Calculations on Rb2TlGaF6 (Fm-3m) with r2SCAN + SOC yield a spin-splitting energy ΔE (VB) of 0.00 meV, a valence-band spin-splitting strength αv of 0.00 eV Å, a conduction-band spin splitting of 0.00 meV and a conduction-band spin-splitting coefficient α of 0.00 eV Å. With r2SCAN + SOC, we obtain for Ba2GeSe5 (#14) a spin-splitting energy ΔE (VB) of 0.00 meV, a valence-band spin-splitting strength αv of 0.00 eV Å, a conduction-band spin splitting of 0.00 meV and a conduction-band spin-splitting coefficient α of 0.00 eV Å. Calculations on B2CaGeO6 (#15) with r2SCAN + SOC yield a spin-splitting energy ΔE (VB) of 0.00 meV, a valence-band spin-splitting strength αv of 0.00 eV Å, a conduction-band spin splitting of 0.00 meV and a conduction-band spin-splitting coefficient α of 0.00 eV Å. With r2SCAN + SOC, we obtain for GeO6RaTe (#188) a spin-splitting energy ΔE (VB) of 9 meV and a conduction-band spin splitting of 0.00 meV. Calculations on Li2Ag4P6O18·2H2O (#2) with r2SCAN + SOC yield a spin-splitting energy ΔE (VB) of 0.00 meV, a valence-band spin-splitting strength αv of 0.00 eV Å, a conduction-band spin splitting of 0.00 meV and a conduction-band spin-splitting coefficient α of 0.00 eV Å. Calculations on Ga2GeCl8 (C2/m) with r2SCAN + SOC yield a spin-splitting energy ΔE (VB) of 0.00 meV, a valence-band spin-splitting strength αv of 0.00 eV Å, a conduction-band spin splitting of 0.00 meV and a conduction-band spin-splitting coefficient α of 0.00 eV Å. With r2SCAN + SOC, we obtain for C16H14INO (#4) a spin-splitting energy ΔE (VB) of 14 meV, a valence-band spin-splitting strength αv of 0.08 eV Å and a conduction-band spin splitting of 0.00 meV. Calculations on CaCl8Pb2Sn (#10) with r2SCAN + SOC yield a spin-splitting energy ΔE (VB) of 0.00 meV, a valence-band spin-splitting strength αv of 0.00 eV Å, a conduction-band spin splitting of 0.00 meV and a conduction-band spin-splitting coefficient α of 0.00 eV Å. With r2SCAN + SOC, we obtain for C10H20Cl3NbO2 (P-1) a spin-splitting energy ΔE (VB) of 0.00 meV, a valence-band spin-splitting strength αv of 0.00 eV Å, a conduction-band spin splitting of 0.00 meV and a conduction-band spin-splitting coefficient α of 0.00 eV Å. With r2SCAN + SOC, we obtain for CsF6LaRb2 (#12) a spin-splitting energy ΔE (VB) of 0.00 meV, a valence-band spin-splitting strength αv of 0.00 eV Å, a conduction-band spin splitting of 0.00 meV and a conduction-band spin-splitting coefficient α of 0.00 eV Å. With r2SCAN + SOC, we obtain for C8H17N3O4S2 (P21) a spin-splitting energy ΔE (VB) of 0.00 meV and a conduction-band spin splitting of 0.00 meV. With r2SCAN + SOC, we obtain for ordered CaIn0.5Al0.5F4 (#10) a spin-splitting energy ΔE (VB) of 0.00 meV, a valence-band spin-splitting strength αv of 0.00 eV Å, a conduction-band spin splitting of 0.00 meV and a conduction-band spin-splitting coefficient α of 0.00 eV Å. Calculations on O9Se3Zn (#9) with r2SCAN + SOC yield a spin-splitting energy ΔE (VB) of 7 meV, a conduction-band spin splitting of 27 meV and a conduction-band spin-splitting coefficient α of 0.18 eV Å. Calculations on Br3LiNaTl (#11) with r2SCAN + SOC yield a spin-splitting energy ΔE (VB) of 0.00 meV, a valence-band spin-splitting strength αv of 0.00 eV Å, a conduction-band spin splitting of 0.00 meV and a conduction-band spin-splitting coefficient α of 0.00 eV Å. Calculations on VC10O6N3H8 (#5) with r2SCAN + SOC yield a spin-splitting energy ΔE (VB) of 0.00 meV and a conduction-band spin splitting of 1 meV. With r2SCAN + SOC, we obtain for O3Rb3SV (#11) a spin-splitting energy ΔE (VB) of 0.00 meV, a valence-band spin-splitting strength αv of 0.00 eV Å, a conduction-band spin splitting of 0.00 meV and a conduction-band spin-splitting coefficient α of 0.00 eV Å. Calculations on MgTaIrZn (F-43m) with r2SCAN + SOC yield a spin-splitting energy ΔE (VB) of 14 meV, a valence-band spin-splitting strength αv of 0.29 eV Å, a conduction-band spin splitting of 0.00 meV and a conduction-band spin-splitting coefficient α of 0.16 eV Å. With r2SCAN + SOC, we obtain for Cl2I2K2Sn (#12) a spin-splitting energy ΔE (VB) of 0.00 meV, a valence-band spin-splitting strength αv of 0.00 eV Å, a conduction-band spin splitting of 0.00 meV and a conduction-band spin-splitting coefficient α of 0.00 eV Å. Calculations on INZn2 (#62) with r2SCAN + SOC yield a spin-splitting energy ΔE (VB) of 0.00 meV, a valence-band spin-splitting strength αv of 0.00 eV Å, a conduction-band spin splitting of 0.00 meV and a conduction-band spin-splitting coefficient α of 0.00 eV Å. Calculations on AlBiO3 (#62) with r2SCAN + SOC yield a spin-splitting energy ΔE (VB) of 0.00 meV, a valence-band spin-splitting strength αv of 0.00 eV Å, a conduction-band spin splitting of 0.00 meV and a conduction-band spin-splitting coefficient α of 0.00 eV Å. With r2SCAN + SOC, we obtain for CCoF5O3Sr2 (#14) a spin-splitting energy ΔE (VB) of 0.00 meV, a valence-band spin-splitting strength αv of 0.00 eV Å, a conduction-band spin splitting of 0.00 meV and a conduction-band spin-splitting coefficient α of 0.00 eV Å. Calculations on C27H33N3O5 (#1) with r2SCAN + SOC yield a spin-splitting energy ΔE (VB) of 0.00 meV and a conduction-band spin splitting of 0.00 meV. Calculations on HIRa (#129) with r2SCAN + SOC yield a spin-splitting energy ΔE (VB) of 0.00 meV, a valence-band spin-splitting strength αv of 0.00 eV Å, a conduction-band spin splitting of 0.00 meV and a conduction-band spin-splitting coefficient α of 0.00 eV Å. With r2SCAN + SOC, we obtain for I2InNa (#160) a spin-splitting energy ΔE (VB) of 0.00 meV and a conduction-band spin splitting of 87 meV.